Computed values

dolomite CaMg(CO3)2 [R-3], at 300 K
functional: r2SCAN meta-GGA
median heat-carrier MFP: 18 nm
thermal-conductivity-weighted median phonon group velocity: 3.8 km s⁻¹
median lifetime of the phonons responsible for heat conduction: 4.3 ps

orthorhombic perovskite TbRhO3
functional: r2SCAN meta-GGA
vibrational Helmholtz free energy at 50 K: 64 meV per atom
vibrational Helmholtz free energy at 100 K: 62 meV per atom
vibrational Helmholtz free energy at 200 K: 53 meV per atom
vibrational Helmholtz free energy at 298 K: 36 meV per atom
vibrational Helmholtz free energy at 600 K: -53 meV per atom
vibrational Helmholtz free energy at 1000 K: -227 meV per atom